DFT results

When a Hg-for-In substitution in InGaAl₂O₆ (space group Cm, no. 8) (1 out of 4) is calculated with DFT-PBEsol, the unit cell dimension a is 12.31 Å, the b-axis lattice constant is 3.016 Å, the lattice constant c is 5.856 Å, the ⟨d⟩ from the doped site to its 4 NNs is 2.121 Å and the relative change in volume per atom is -0.723 %.

We ran PBE+D3(BJ) on a Ge-for-P substitution in Al₂NP (space group R3m, no. 160) (1 out of 7) and found that its unit cell dimension a is 3.442 Å, its lattice constant c is 17.75 Å, its ⟨d⟩ from the doped site to its 4 NNs is 2.413 Å and its relative change in volume per atom is -1.716 %.